Computed values

* NaCl-type rubidium hydride: PBEsol shear modulus (Hill average) 9.15 GPa, Young's modulus (Hill average) 22.06 GPa, elastic constant C11 28.39 GPa, elastic constant C12 4.58 GPa, elastic constant C44 7.66 GPa
* monoclinic In2 Lu1 N4 Sc1 (Cm, no. 8): PET-OMAD-S (machine-learned potential) shear modulus (Hill average) 113.8 GPa, Young's modulus (Hill average) 283.6 GPa, Poisson's ratio (Hill average) 0.247, longitudinal speed of sound in a polycrystal 6.293 km/s, transverse speed of sound in a polycrystal 3.649 km/s, elastic Debye temperature 522.5 K
* tetragonal Ga1 N2 Y1 (P4/mmm, no. 123): PET-MAD-S 1.6 (machine-learned potential) shear modulus (Hill average) 119.0 GPa, Young's modulus (Hill average) 292.0 GPa, elastic constant C11 347.4 GPa, elastic constant C12 89.68 GPa, elastic constant C13 95.92 GPa, elastic constant C33 345.4 GPa
* tetragonal Ba1 Ge2 O6 Sr1 (P4/mmm, no. 123): rigid-ion Morse (force field) shear modulus (Hill average) 100.9 GPa, Young's modulus (Hill average) 258.0 GPa, elastic constant C11 264.9 GPa, elastic constant C12 162.4 GPa, elastic constant C13 157.9 GPa, elastic constant C33 258.5 GPa
* cubic Nb1 O6 Rb2 Ta1 (Fm-3m, no. 225): r²SCAN shear modulus (Hill average) 133.0 GPa, Young's modulus (Hill average) 325.9 GPa, elastic constant C11 413.6 GPa, elastic constant C12 89.45 GPa, elastic constant C44 116.5 GPa
* rhombohedral Si1 Sn1 (R-3m, no. 166): PET-MAD-S 1.6 (machine-learned potential) shear modulus (Hill average) 31.84 GPa, Young's modulus (Hill average) 80.47 GPa, elastic constant C11 106.3 GPa, elastic constant C12 39.58 GPa, elastic constant C13 27.61 GPa, elastic constant C33 109.2 GPa
* MgScGaO4 (R3m): SevenNet-l3i5 (machine-learned potential) shear modulus (Hill average) 62.86 GPa, Young's modulus (Hill average) 165.6 GPa, elastic constant C11 233.7 GPa, elastic constant C12 120.1 GPa, elastic constant C13 106.9 GPa, elastic constant C33 227.6 GPa
* monoclinic C5 W6 (C2/m, no. 12): PET-OMAD-S (machine-learned potential) shear modulus (Hill average) 188.1 GPa, Young's modulus (Hill average) 482.2 GPa, Poisson's ratio (Hill average) 0.282, longitudinal speed of sound in a polycrystal 6.155 km/s, transverse speed of sound in a polycrystal 3.393 km/s, elastic Debye temperature 510.1 K
* hexagonal Al3 C6 Ta4 (P6_3/mmc, no. 194): MACE-MPA-0 (machine-learned potential) shear modulus (Hill average) 146.4 GPa, Young's modulus (Hill average) 371.8 GPa, elastic constant C11 511.4 GPa, elastic constant C12 199.3 GPa, elastic constant C13 167.5 GPa, elastic constant C33 371.7 GPa
* rhombohedral Al4 As1 Sb3 (R3m, no. 160): PET-OMat-S (machine-learned potential) shear modulus (Hill average) 29.70 GPa, Young's modulus (Hill average) 74.85 GPa, elastic constant C11 95.91 GPa, elastic constant C12 32.72 GPa, elastic constant C13 26.16 GPa, elastic constant C33 106.5 GPa
* trigonal Al1 N3 Sc2 (P-3m1, no. 164), constrained to the Sc2GaN3 lattice: PBE shear modulus (Hill average) 121.2 GPa, Young's modulus (Hill average) 296.3 GPa, elastic constant C11 368.8 GPa, elastic constant C12 97.19 GPa, elastic constant C13 64.41 GPa
* WZ indium phosphide: r2SCAN+rVV10 shear modulus (Hill average) 33.74 GPa, Young's modulus (Hill average) 87.30 GPa, elastic constant C11 119.5 GPa, elastic constant C12 52.09 GPa, elastic constant C13 38.24 GPa [lab value: InP (F-43m): shear modulus = 34 GPa, Young's modulus = 89 GPa]
* cubic PbHfO3 (Pm-3m): PBE shear modulus (Hill average) 89.66 GPa, Young's modulus (Hill average) 227.7 GPa, elastic constant C11 310.6 GPa, elastic constant C12 92.02 GPa, elastic constant C44 78.53 GPa
* In3AlN4 (P3m1): PBEsol shear modulus (Hill average) 61.12 GPa, Young's modulus (Hill average) 161.2 GPa, elastic constant C11 229.6 GPa, elastic constant C12 107.3 GPa, elastic constant C13 96.30 GPa
* trigonal Hf3 Se10 Zr2 (P-3m1, no. 164): PBE+D3(BJ) shear modulus (Hill average) 27.00 GPa, Young's modulus (Hill average) 65.04 GPa, elastic constant C11 118.1 GPa, elastic constant C12 23.15 GPa, elastic constant C13 9.01 GPa, elastic constant C33 47.39 GPa
* rhombohedral Ag3 Zn2 (R-3m, no. 166): PET-MAD-S 1.6 (machine-learned potential) shear modulus (Hill average) 24.64 GPa, Young's modulus (Hill average) 67.53 GPa, elastic constant C11 123.2 GPa, elastic constant C12 74.89 GPa, elastic constant C13 58.51 GPa, elastic constant C33 152.6 GPa